compound	symmetry	case	method	remark	surface energy [J/m2]
MnPd4Zn	P21/m	(010) slab, slab thickness = 6.2 Å	DFT (PBE)	not the ground state	1.40
B33 ZrNi	Cmcm	(010) slab, slab thickness = 15.0 Å	DFT (PBE)	-	1.57
TiSnO4	Cmmm	(010) slab, slab thickness = 6.7 Å	DFT (PBEsol)	-	0.67
TaAsP	C2/m	(010) surface, 6.7 Å film	DFT (PBEsol)	-	1.99
TaNiSi2	Pmn21	(100) slab, slab thickness = 6.1 Å	DFT (PBE)	-	1.19
AgI	Fm-3m	(110) slab, slab thickness = 6.3 Å	DFT (LDA)	doubtful: it includes the strain energy of another functional's geometry	0.53
TiCr2Si6	C222	(001) slab, slab thickness = 6.3 Å	DFT (PBE)	doubtful	1.94
ZrNb2CN2	Immm	(010) surface, 9.0 Å film	MACE-MPA-0 (machine-learned potential)	-	1.36